DD-RSH-CAM run on Ba2 Sb2 Zn1 (Ibam, orthorhombic), Li_Zn finished: (0/−1) charge transition level above the VBM = 0.02 eV, (0/−1) charge transition level below the CBM = 0.85 eV